Calculated properties

Task: estimate the DFT-HSE06 result for interstitial Mo in alpha-NbO2 (space group I41/a) (remark: this charge state isn't settled).
Answer: r$_{min}$(Mo–O), charge state q = +4 2.09 angstrom and r$_{min}$(Mo–O), charge state q = +2 2.08 angstrom